Calculations on N on S's site in KDyS2 (R-3m) with r2SCAN+rVV10 with HSE06 band edges yield a spectral width of the emission at room temperature (e⁻ capture, initial q = 0) of 0.50 eV.